Calculated properties

The (110) surface plane of ordered W0.1Mo0.9 (P4/mmm) (8.9 Å thick film) was studied in HSE06 (remark: doubtful), where its density of states within about 0.2 eV of the Fermi energy equals 0.661 states/eV per atom.